DFT results

GGA-PBE predicts that a v_O⁰ center (6-fold site) in tetragonal O₃SrTi (I4/mcm) (40-atom supercell, referenced to the pure elements) (remark: doubtful: it includes the strain energy of another functional's geometry) has an E_form of 5.15 eV. rev-vdW-DF2 gives a v_N⁰ center (next to 3 Nb and 3 Ta) in N₄Nb₂TaTi (P3m1) (32-atom supercell, referenced to the pure elements) (remark: doubtful: it includes the strain energy of another functional's geometry) an E_form of 4.58 eV. GGA-PBEsol gives a neutral Sn-on-Ti antisite in Heusler TiCo2Sn (Fm-3m) (32-atom cell, from the pure elements) an E_form of 2.25 eV. PET-MAD-S 1.6 (machine-learned potential) gives a v_Te⁰ center (site 2 of 4) in Ge₄SSnTe₄ (P1) (30-atom supercell, referenced to the pure elements) (remark: doubtful: it includes the strain energy of another functional's geometry) an E_form of 2.79 eV. r²SCAN gives a neutral O vacancy in anti-Ruddlesden-Popper Ca4Sb2O (I4/mmm) (35-atom cell, from the pure elements) an E_form of 6.72 eV. PBE+D3(BJ) gives a neutral Se-on-S antisite in Ga4Se3S (P3m1) (32-atom cell, from the pure elements) (remark: doubtful) an E_form of 0.28 eV. PBE+D3(BJ) gives a v_S⁰ center in HfSSe₃Ti (P3m1) (24-atom supercell, referenced to the pure elements) an E_form of 4.18 eV. SCAN predicts that a Hᵢ⁰ center in O₂Si (P1) (24-atom host supercell, Si-rich regime) (remark: doubtful: it includes the strain energy of another functional's geometry) has an E_form of 2.26 eV.